Crystal; Symmetry; Case; Functional; Remark; Result
MgZrSb; -; (100) film, about 11 Å thick (on the ordered crystal's own axes), with Cd for the outermost Mg; PBEsol; -; N(E) within ~0.2 eV of E_F 0.440 states/eV per atom
GeSi3C3Sn(010) surface; Amm2; thickness t = 13.8 Å; HSE06; doubtful; N(E) within ~0.2 eV of E_F 0.240 states/eV per atom
LaAuN (lanthanum gold nitride); P4/nmm; (100) slab, thickness t = 5.5 Å; HSE06; -; N(E) within ~0.2 eV of E_F 0.177 states/eV per atom
intermetallic PtCu5Zn6(001) surface; Immm; thickness t = 11.5 Å; HSE06; -; N(E) within ~0.2 eV of E_F 0.296 states/eV per atom
Fe7Ni3; -; (100) film, about 13 Å thick ({110} on the underlying cubic axes), with Co for the outermost Fe; r2SCAN; -; "N(E) within ~0.2 eV of E_F 0.778 states/eV per atom; spin polarisation in the vicinity of the Fermi level -65.04 %; largest atomic spin magnetic moment 2.947 μB"
intermetallic CaYIr; -; (110)-oriented film, thickness ≈ 7 Å, Mg substituted for the outermost Ca; LDA; -; N(E) within ~0.2 eV of E_F 0.481 states/eV per atom
intermetallic La2YNi(110) surface; P4mm; thickness t = 7.4 Å; SOGGA; -; N(E) within ~0.2 eV of E_F 1.363 states/eV per atom
intermetallic Mg2ZrIr3(010) surface; Cmmm; thickness t = 20.1 Å; LDA; -; N(E) within ~0.2 eV of E_F 0.435 states/eV per atom
SmRu2Si2 (samarium ruthenium silicide); I4/mmm; -; LDA; -; "N(E) within ~0.2 eV of E_F 3.126 states/eV per atom; spin polarisation in the vicinity of the Fermi level 81.90 %; largest atomic spin magnetic moment 5.471 μB"
CaLaCo4As4 (calcium lanthanum cobalt arsenide); P4/mmm; -; vdW-DF2; -; "N(E) within ~0.2 eV of E_F 0.627 states/eV per atom; spin polarisation in the vicinity of the Fermi level 15.25 %; largest atomic spin magnetic moment 0.608 μB"
ZrTiTe3 (zirconium titanium telluride); P21/m; -; r2SCAN-L; -; N(E) within ~0.2 eV of E_F 0.557 states/eV per atom
intermetallic Mo2RuNi(100) surface; I4/mmm; thickness t = 5.7 Å; HISS; -; N(E) within ~0.2 eV of E_F 0.665 states/eV per atom
WInO4 (tungsten indium oxide); P21/c; (010) slab, thickness t = 7.2 Å; v2-sregTM; -; N(E) within ~0.2 eV of E_F 0.384 states/eV per atom
ScCo4Sb2 (scandium cobalt antimonide); P42/mnm; (100) slab, thickness t = 10.9 Å; r2SCAN; -; "N(E) within ~0.2 eV of E_F 0.458 states/eV per atom; spin polarisation in the vicinity of the Fermi level -48.35 %; largest atomic spin magnetic moment 1.996 μB"
intermetallic ScNiGa2(001) surface; Cmcm; thickness t = 6.4 Å; r2SCAN; -; N(E) within ~0.2 eV of E_F 0.735 states/eV per atom
Zr3TaSe8 (zirconium tantalum selenide); R-3m; 2D slab, 2L; HISS; -; N(E) within ~0.2 eV of E_F 0.320 states/eV per atom
Sc3PtZn3Si2 (scandium platinum zinc silicide); P-62m; (10-10) slab, thickness t = 16.9 Å; r2SCAN+SOC; -; N(E) within ~0.2 eV of E_F 0.348 states/eV per atom
intermetallic La3Pt3Ni; Imm2; -; PBEsol; -; "N(E) within ~0.2 eV of E_F 0.729 states/eV per atom; Hill shear modulus 21.88 GPa; aggregate Young's modulus Y (VRH) 61.07 GPa; ν_H 0.396; longitudinal sound velocity v_l (polycrystalline) 3.381 km s⁻¹; shear sound speed (polycrystalline) 1.405 km s⁻¹"
Ba2IrO4 (barium iridium oxide); I4/mmm; (100) slab, thickness t = 10.0 Å; PBEsol; -; N(E) within ~0.2 eV of E_F 0.783 states/eV per atom
LaPdNiGe2 (lanthanum palladium nickel germanide); P4/nmm; -; HSE06; -; N(E) within ~0.2 eV of E_F 0.382 states/eV per atom
intermetallic Y2Pt2In(100) surface; P4/mbm; thickness t = 15.4 Å; r2SCAN; doubtful; N(E) within ~0.2 eV of E_F 0.552 states/eV per atom
LaBr2 (lanthanum dibromide); R3m; -; r2SCAN+D3(BJ); -; "N(E) within ~0.2 eV of E_F 1.460 states/eV per atom; average electron speed at the Fermi level 1.121 10⁵ m/s"
intermetallic Hf3Al2(100) surface; P42/mnm; thickness t = 11.2 Å; HISS; -; N(E) within ~0.2 eV of E_F 0.698 states/eV per atom
BaInP (barium indium phosphide); P4/nmm; (100) slab, thickness t = 11.3 Å; PBEsol; -; N(E) within ~0.2 eV of E_F 0.388 states/eV per atom
Ti2MoSb; P4/mmm; (110) surface, 12.0 Å film; LDA; -; N(E) within ~0.2 eV of E_F 0.890 states/eV per atom
intermetallic Hf2Ta3(001) surface; C2/m; thickness t = 14.5 Å; LDA (VWN); -; N(E) within ~0.2 eV of E_F 1.243 states/eV per atom
intermetallic MgNb2Ir2; P4/mbm; -; HSE06; -; N(E) within ~0.2 eV of E_F 0.493 states/eV per atom
CoAl2Si2 (cobalt aluminum silicide); C2/m; (010) slab, thickness t = 7.3 Å; HSE06; -; N(E) within ~0.2 eV of E_F 0.204 states/eV per atom
AuCuSn2; P-3m1; (10-10) surface, 11.0 Å film; LDA; -; N(E) within ~0.2 eV of E_F 0.461 states/eV per atom
UIr2Ge2 (uranium iridium germanide); P4/nmm; (100) slab, thickness t = 6.2 Å; PBEsol; not the ground state; "N(E) within ~0.2 eV of E_F 1.396 states/eV per atom; spin polarisation in the vicinity of the Fermi level 70.70 %"
MgFe4Sn6; I-42m; (001) surface, 9.5 Å film; BEEF-vdW; -; "N(E) within ~0.2 eV of E_F 0.824 states/eV per atom; largest atomic spin magnetic moment 2.314 μB"
NbMo2; I4/mmm; (001) surface, 4.8 Å film; r2SCAN; -; N(E) within ~0.2 eV of E_F 2.024 states/eV per atom